Crystal  System  Functional  Remark  Harmonic wavenumber [1/cm]
α-cristobalite SiO2(101) with a trimethylsiloxy grafting density of 2.4 nm⁻² and 2.4 OH groups per nm²  band of the antisymmetric Si-O stretch of O bonded to two Si (one mode per cell) at the reacting site after the step O-H* + SiMe3(NMe2) → O-SiMe3* + HNMe2, simulation cell of 1.6 nm²  PBEsol  such values missed their lab check in r2SCAN+rVV10; one of several forms of this termination; the product may have lower forms  1050